With PBE, we obtain for YPt₂Ga₂ (I4/mmm) a density of states within about 0.2 eV of the Fermi level of 0.506 states/eV per atom. Calculations on Ca3Zr3Sn2C2 (P-4m2) (+0.5% biaxial strain in the (100) plane) with PBEsol yield a density of states within about 0.2 eV of the Fermi level of 0.509 states/eV per atom, an energy relative to the unstrained cell of 0.631 meV/atom and a mean in-plane stress, positive in tension of 1.037 GPa. Calculations on FeNiN (P4/mmm) (+0.5% biaxial strain parallel to (001)) with PBE yield a density of states within about 0.2 eV of the Fermi level of 0.751 states/eV per atom, a mean Fermi velocity of 2.634 10⁵ m/s, a spin polarisation near the Fermi level of -11.55 %, a largest spin moment on one atom of 2.282 μB, an energy relative to the unstrained cell of 0.414 meV/atom and a mean in-plane stress, positive in tension of 2.112 GPa. Experimentally, Pd (Fm-3m) has a shear modulus of 48.1 GPa (293 K), a Young's modulus of 112 GPa, a C11 of 234 GPa and a C12 of 177.1 GPa (single crystal, 293 K, ultrasonic). Calculations on Pd (Fm-3m) with PBEsol yield a density of states within about 0.2 eV of the Fermi level of 2.270 states/eV per atom, a mean Fermi velocity of 2.774 10⁵ m/s, a shear modulus (Hill average) of 52.77 GPa, a Young's modulus (Hill average) of 146.5 GPa, an elastic constant C11 of 252.0 GPa and an elastic constant C12 of 199.8 GPa. With LDA (VWN), we obtain for Ni₄N (Pm3̄m) ((110) in-plane biaxial strain of +1%, no out-of-plane cell relaxation) a density of states within about 0.2 eV of the Fermi level of 1.606 states/eV per atom, a spin polarisation near the Fermi level of -42.23 % and a largest spin moment on one atom of 0.609 μB. Calculations on Ba₂BiTaO₆ (P4/mmm) (at 5 gigapascals) with PBE (remark: doubtful) yield a density of states within about 0.2 eV of the Fermi level of 0.089 states/eV per atom. With revPBE, we obtain for Ag3Au3Sn2 (Pm) a density of states within about 0.2 eV of the Fermi level of 0.265 states/eV per atom. With PBEsol, we obtain for TiSe₂ (P4₂/nmc) (remark: doubtful) a density of states within about 0.2 eV of the Fermi level of 0.273 states/eV per atom. Calculations on ZrNb₂MoN₄ (P3̄m1) (+1% biaxial strain parallel to (112̄0)) with PBEsol yield a density of states within about 0.2 eV of the Fermi level of 0.368 states/eV per atom, an energy relative to the unstrained cell of 3.944 meV/atom and a mean in-plane stress, positive in tension of 6.277 GPa. With optB88-vdW, we obtain for AuAlTe₂ (P3m1) (-3.6% biaxial strain parallel to (0001)) a density of states within about 0.2 eV of the Fermi level of 0.264 states/eV per atom, a mean Fermi velocity of 2.861 10⁵ m/s, an energy relative to the unstrained cell of 13.38 meV/atom and a mean in-plane stress, positive in tension of -1.736 GPa. Calculations on CoCu₂ (I4/mmm) (+1.2% [001]/[100] shear strain) with PBEsol yield a density of states within about 0.2 eV of the Fermi level of 0.824 states/eV per atom, a mean Fermi velocity of 3.539 10⁵ m/s, a spin polarisation near the Fermi level of -61.66 %, a largest spin moment on one atom of 1.575 μB, an energy relative to the unstrained cell of 0.532 meV/atom and a shear stress of 1.275 GPa. Calculations on ordered CrP₀.₅As₀.₅ (Pmn2₁) (uniaxial [010] strain of +3%) with TPSS yield a density of states within about 0.2 eV of the Fermi level of 0.819 states/eV per atom, a spin polarisation near the Fermi level of 39.41 % and a largest spin moment on one atom of 1.122 μB. Calculations on Ta₆CN₂ (P312) (-0.8% biaxial strain parallel to (101̄0)) with PBE yield a density of states within about 0.2 eV of the Fermi level of 0.302 states/eV per atom, an energy relative to the unstrained cell of 3.124 meV/atom and a mean in-plane stress, positive in tension of -4.495 GPa. With PBE+D3(BJ), we obtain for Hg₂Sb₂Te₅ (P3̄m1) ((0001) in-plane biaxial strain of +2%, no out-of-plane cell relaxation) (remark: doubtful) a density of states within about 0.2 eV of the Fermi level of 0.253 states/eV per atom and an energy relative to the unstrained cell of 7.970 meV/atom. With r²SCAN+SOC, we obtain for TiW₇ (Cmmm) a density of states within about 0.2 eV of the Fermi level of 0.524 states/eV per atom. With BLYP, we obtain for Li₃Ag (Fm3̄m) (+2.4% biaxial strain parallel to (001)) a density of states within about 0.2 eV of the Fermi level of 0.371 states/eV per atom, a mean Fermi velocity of 7.687 10⁵ m/s, an energy relative to the unstrained cell of 1.012 meV/atom and a mean in-plane stress, positive in tension of 0.391 GPa. Calculations on Co₃Si₂ (P6̄m2) with PBEsol yield a density of states within about 0.2 eV of the Fermi level of 0.904 states/eV per atom, a spin polarisation near the Fermi level of -28.38 % and a largest spin moment on one atom of 0.550 μB. With WC, we obtain for SnPdTe2S2 (P2/m) a density of states within about 0.2 eV of the Fermi level of 0.231 states/eV per atom. With r2SCAN, we obtain for Ni₂B (I4/mcm) a density of states within about 0.2 eV of the Fermi level of 0.557 states/eV per atom. With PBE, we obtain for TiNbV₂N₄ (P3m1) ((0001) in-plane biaxial strain of -4.5%, no out-of-plane cell relaxation) a density of states within about 0.2 eV of the Fermi level of 0.465 states/eV per atom, an energy relative to the unstrained cell of 96.65 meV/atom and a mean in-plane stress, positive in tension of -34.99 GPa. With WC, we obtain for IrSi₂ (Fm3̄m) (uniaxial [001] strain of -2.4%) a density of states within about 0.2 eV of the Fermi level of 0.339 states/eV per atom and a mean Fermi velocity of 8.084 10⁵ m/s. With rev-vdW-DF2, we obtain for SnZn₃Se₂Te₂ (Pm) a density of states within about 0.2 eV of the Fermi level of 0.275 states/eV per atom. Calculations on TiCoPtAl (P4mm) (on the lattice of TiCoNiAl) with PBE yield a density of states within about 0.2 eV of the Fermi level of 1.049 states/eV per atom and a mean Fermi velocity of 2.759 10⁵ m/s. Calculations on SnSTe (P2₁/m) (+2% biaxial strain parallel to (010)) with PBE+D3(BJ) yield a density of states within about 0.2 eV of the Fermi level of 0.251 states/eV per atom, an energy relative to the unstrained cell of 3.413 meV/atom and a mean in-plane stress, positive in tension of 1.064 GPa. Calculations on Sr2MgReS6 (Fm-3m) (started as I4/mmm) with r2SCAN yield a density of states within about 0.2 eV of the Fermi level of 0.604 states/eV per atom and an energy relative to the Fm-3m structure of 0.00 meV/atom. With r²SCAN+rVV10, we obtain for TiPtSe₄ (C2/m) a density of states within about 0.2 eV of the Fermi level of 0.103 states/eV per atom. With r²SCAN+rVV10, we obtain for GeSi₂C₃ (P3m1) a density of states within about 0.2 eV of the Fermi level of 0.225 states/eV per atom. Calculations on MnFe₂NiB₂ (Fmm2) (+3.6% [100]/[010] shear strain) with PBEsol yield a density of states within about 0.2 eV of the Fermi level of 0.635 states/eV per atom, a spin polarisation near the Fermi level of 8.94 %, a largest spin moment on one atom of 1.920 μB, an energy relative to the unstrained cell of 5.383 meV/atom and a shear stress of 5.504 GPa. Calculations on ordered Cd₀.₅Hg₀.₅Se (P4/mmm) (starting from the P4/mmm structure) with r2SCAN yield a density of states within about 0.2 eV of the Fermi level of 0.297 states/eV per atom and a mean Fermi velocity of 5.398 10⁵ m/s. Calculations on Pt5ZnAs (P4/mmm) with PBE yield a density of states within about 0.2 eV of the Fermi level of 0.461 states/eV per atom. With PBEsol, we obtain for ZnGeN₂ (P6̄m2) (at the lattice parameters of ZnSiN₂) (remark: doubtful) a density of states within about 0.2 eV of the Fermi level of 0.146 states/eV per atom. With rev-vdW-DF2, we obtain for WReS₄ (P6̄m2) a density of states within about 0.2 eV of the Fermi level of 0.636 states/eV per atom.